Calculated properties

Pb$_{2}$Si$_{5}$Ge$_{3}$O$_{18}$ (space group Pm) | HSE06 (remark: doubtful: it includes the strain energy of another functional's geometry) | ΔE$_{mix}$ vs. P$\bar{6}$c2 PbSi$_{4}$O$_{9}$ and P$\bar{6}$c2 PbGe$_{4}$O$_{9}$ 17.91 meV per atom
PbSi$_{2}$Ge$_{2}$O$_{9}$ (space group Ama2) | r2SCAN (remark: doubtful: the cell and its end members may not have kept one structure) | ΔE$_{mix}$ vs. P$\bar{6}$c2 PbSi$_{4}$O$_{9}$ and P$\bar{6}$c2 PbGe$_{4}$O$_{9}$ 27.63 meV per atom